Computed values

Crystal & System & Theory & Remark & Energy relative to 0.75 anatase TiO2 + 0.25 rutile SnO2 [meV per formula unit] \\
\hline
periodically repeated stack of (001)-oriented TiO$_2$ and SnO$_2$ layers on a common anatase lattice & 3:1 cation layers per repeat, no external stress & r2SCAN+rVV10 & not checked against measurements & 141.3 \\